At the PBE+D3 level, a silicon-on-gallium substitution (Si_Ga) (site 3 of 5) in gallium aluminum arsenide (Ga5AlAs6) [#156] (1 in 20) (remark: doubtful: it includes the strain energy of another functional's geometry) shows a substitution energy of 1.05 eV.
According to DFT-PBEsol, a carbon-on-nitrogen substitution (C_N) (next to 2 Mo and 4 Ti) in titanium molybdenum nitride (Ti4MoN5) [#12] (1 in 15) has a substitution energy of 1.36 eV.
According to DFT-PBEsol, a tin-on-arsenic substitution (Sn_As) in marcasite-type RuAs2 [#58] (1 in 16) has a substitution energy of 1.19 eV.
According to DFT-PBEsol, Ti substituting for Nb in WC-type NbN [P-6m2] (1 in 18) has a substitution energy of -0.56 eV.
According to DFT-PBE, a fluorine-on-nitrogen substitution (F_N) (next to 6 Zr) in zirconium niobium nitride (Zr2NbN3) [#164] (1 in 12) has a substitution energy of 0.46 eV.
At the rev-vdW-DF2 level, a chlorine-on-sulfur substitution (Cl_S) in WSeS [#187] (1 in 8) (remark: doubtful: it includes the strain energy of another functional's geometry) shows a substitution energy of 1.59 eV.
According to DFT (r2SCAN), a cadmium-on-zinc substitution (Cd_Zn) in wurtzite ZnS (1 in 18) has a substitution energy of 0.52 eV.
At the PET-MAD-S 1.6 (machine-learned potential) level, a tin-on-arsenic substitution (Sn_As) in ZnSiAsBi [#160] (1 in 7) shows a substitution energy of 1.66 eV.
According to DFT-PBE, a cadmium-on-indium substitution (Cd_In) (next to 1 As and 3 Sb) in In2AlAsSb2 [#156] (1 in 8) has a substitution energy of 0.43 eV.
At the DFT-PBE level, an antimony-on-vanadium substitution (Sb_V) in MnB2VO6 [#148] (1 in 4) (remark: doubtful) shows a substitution energy of 3.57 eV.
At the DFT (LDA) level, a bismuth-on-tellurium substitution (Bi_Te) in TaMoSe3Te [#156] (1 in 4) (remark: doubtful: it includes the strain energy of another functional's geometry) shows a substitution energy of 0.47 eV.
According to PET-OMat-S+D3(BJ) (machine-learned potential), Zn substituting for In in corundum-type In2O3 [R-3c] (1 in 12) has a substitution energy of 2.15 eV.
At the PBE+D3(BJ) level, P substituting for S in demicheleite-(I) (BiSI) [Pnma] (1 in 8) shows a substitution energy of 2.19 eV.
At the DFT-PBEsol level, a nitrogen-on-oxygen substitution (N_O) in magnesium zinc oxide (MgZnO2) [#166] (under +2.4% of biaxial strain in the (0001) plane ({111} on the underlying cubic axes), 1 in 14) shows a substitution energy of 5.01 eV.
According to DFT (r2SCAN), an arsenic-on-sulfur substitution (As_S) (next to 1 Ge and 2 Sn) in SnGeS3Se [#12] (1 in 12) has a substitution energy of 1.73 eV.
At the DFT-PBEsol level, a silver-on-cadmium substitution (Ag_Cd) (site 1 of 3) in beryllium cadmium zinc sulfide (BeCd3Zn2S6) [#156] (1 in 9) shows a substitution energy of 1.64 eV.
According to revTPSS, a selenium-on-arsenic substitution (Se_As) (site 3 of 5) in indium gallium arsenide (In4GaAs5) [#160] (1 in 20) (remark: doubtful: it includes the strain energy of another functional's geometry) has a substitution energy of -0.06 eV.
According to DFT-PBE, a scandium-on-magnesium substitution (Sc_Mg) in C14 Laves phase MgZn2 (1 in 12) (remark: doubtful: it includes the strain energy of another functional's geometry) has a substitution energy of -1.03 eV.
At the MACE-MPA-0+D3(BJ) (machine-learned potential) level, P substituting for Se (site 2 of 4) in WMoSe4 [P-3m1] (1 in 24) shows a substitution energy of 1.06 eV.
At the PET-OMat-S (machine-learned potential) level, a scandium-on-niobium substitution (Sc_Nb) (site 2 of 2) in NbSiC2 [#156] (1 in 8) shows a substitution energy of -0.50 eV.
According to DFT-PBEsol, a molybdenum-on-tungsten substitution (Mo_W) (next to 10 Si) in W2GeSi3 [#65] (1 in 8) has a substitution energy of -0.48 eV.
According to DFT (r2SCAN), a mercury-on-sodium substitution (Hg_Na) in nitratine (NaNO3) (1 in 8) (remark: doubtful) has a substitution energy of 4.64 eV.
According to WC, an arsenic-on-phosphorus substitution (As_P) in HfPN3 [#38] (1 in 6) (remark: doubtful: it includes the strain energy of another functional's geometry) has a substitution energy of 2.84 eV.
At the MACE-MPA-0 (machine-learned potential) level, a magnesium-on-lithium substitution (Mg_Li) in LiPt2 intermetallic [#227] (1 in 8) shows a substitution energy of -0.50 eV.
According to DFT (r2SCAN), a tin-on-indium substitution (Sn_In) (site 2 of 5) in In5Al3P4As4 [#1] (1 in 10) (remark: doubtful) has a substitution energy of 1.41 eV.
At the PBEsol+D3 level, a zinc-on-gallium substitution (Zn_Ga) in GaBP2 [#160] (1 in 7) (remark: doubtful: it includes the strain energy of another functional's geometry) shows a substitution energy of 0.28 eV.
At the MACE-MPA-0 (machine-learned potential) level, Ge substituting for Si (site 1 of 2) in La2Pt3AuSi4 [C2] (1 in 12) shows a substitution energy of 0.30 eV.
At the PET-OMat-S (machine-learned potential) level, a magnesium-on-aluminum substitution (Mg_Al) in cubic AlF3 (1 in 8) shows a substitution energy of 3.28 eV.
At the SevenNet-0 (machine-learned potential) level, a niobium-on-titanium substitution (Nb_Ti) in barium titanium ruthenium oxide (Ba2TiRuO6) [#123] (1 in 4) shows a substitution energy of 0.67 eV.
According to r2SCAN+D3(BJ), an antimony-on-tellurium substitution (Sb_Te) in HfZrSe3Te [#156] (1 in 4) has a substitution energy of 1.60 eV.
According to PBE+D3(BJ), a silicon-on-antimony substitution (Si_Sb) in Ca4In4SbAs3 [#160] (1 in 4) (remark: doubtful: it includes the strain energy of another functional's geometry) has a substitution energy of 1.20 eV.
At the DFT-PBE level, Pb substituting for Ga in zinc-blende GaN [F-43m] (1 in 16) shows a substitution energy of 4.05 eV.